{"formula": "rhombohedral In₇PAs₆", "sg": "R3", "xc": "PET-OMat-S (machine-learned potential)", "G_VRH [GPa]": 26.69, "isotropic Young's modulus in the Voigt–Reuss–Hill (VRH) scheme [GPa]": 67.81, "elastic modulus C11 [GPa]": 90.43, "elastic modulus C12 [GPa]": 31.39, "elastic modulus C13 [GPa]": 25.69, "elastic modulus C33 [GPa]": 96.22}
{"formula": "tetragonal HfNbC₂", "sg": "P4/mmm", "xc": "PET-OMat-S (machine-learned potential)", "G_VRH [GPa]": 178.0, "isotropic Young's modulus in the Voigt–Reuss–Hill (VRH) scheme [GPa]": 434.2, "elastic modulus C11 [GPa]": 488.5, "elastic modulus C12 [GPa]": 169.7, "elastic modulus C13 [GPa]": 112.0, "elastic modulus C33 [GPa]": 555.4}
{"formula": "tetragonal CaHfLi₂Sn₄", "sg": "P4/mmm", "xc": "PET-OMAD-S (machine-learned potential)", "G_VRH [GPa]": 33.92, "isotropic Young's modulus in the Voigt–Reuss–Hill (VRH) scheme [GPa]": 84.60, "elastic modulus C11 [GPa]": 87.90, "elastic modulus C12 [GPa]": 32.45, "elastic modulus C13 [GPa]": 36.44, "elastic modulus C33 [GPa]": 121.3}
{"formula": "trigonal InSbNAs", "sg": "P3m1", "xc": "PET-OMat-S (machine-learned potential)", "G_VRH [GPa]": 11.48, "isotropic Young's modulus in the Voigt–Reuss–Hill (VRH) scheme [GPa]": 32.38, "elastic modulus C11 [GPa]": 76.86, "elastic modulus C12 [GPa]": 69.31, "elastic modulus C13 [GPa]": 35.72, "elastic modulus C33 [GPa]": 104.5}
{"formula": "rhombohedral In₂GaAlS₆", "sg": "R3", "xc": "MACE-MPA-0 (machine-learned potential)", "G_VRH [GPa]": 16.91, "isotropic Young's modulus in the Voigt–Reuss–Hill (VRH) scheme [GPa]": 47.01, "elastic modulus C11 [GPa]": 118.7, "elastic modulus C12 [GPa]": 71.29, "elastic modulus C13 [GPa]": 39.33, "elastic modulus C33 [GPa]": 111.5}
{"formula": "BaSrHf2O6", "sg": "Amm2", "xc": "SevenNet-l3i5+D3(BJ) (machine-learned potential)", "remark": "doubtful", "G_VRH [GPa]": 99.88, "isotropic Young's modulus in the Voigt–Reuss–Hill (VRH) scheme [GPa]": 249.5, "elastic modulus C11 [GPa]": 337.6, "elastic modulus C12 [GPa]": 81.02, "elastic modulus C13 [GPa]": 79.04, "elastic modulus C33 [GPa]": 338.1}
{"formula": "trigonal Ga₂AlP₂Sb", "sg": "P3m1", "xc": "PET-MAD-S 1.6 (machine-learned potential)", "G_VRH [GPa]": 39.46, "isotropic Young's modulus in the Voigt–Reuss–Hill (VRH) scheme [GPa]": 98.93, "elastic modulus C11 [GPa]": 122.4, "elastic modulus C12 [GPa]": 39.37, "elastic modulus C13 [GPa]": 34.46, "elastic modulus C33 [GPa]": 141.7}
{"formula": "MgZn2O3", "sg": "P3m1", "xc": "MACE-MPA-0 (machine-learned potential)", "G_VRH [GPa]": 44.32, "isotropic Young's modulus in the Voigt–Reuss–Hill (VRH) scheme [GPa]": 118.9, "elastic modulus C11 [GPa]": 203.6, "elastic modulus C12 [GPa]": 95.47, "elastic modulus C13 [GPa]": 78.76, "elastic modulus C33 [GPa]": 214.4}